Computed values

lithium calcium silver bromide LiCa2AgBr6 (#146), on the lattice of LiCa2AgCl6 by DFT-PBEsol -> static dielectric constant 7.3
KZn2BO3Br2 (#155) by DFT (r2SCAN) -> static dielectric constant 4.9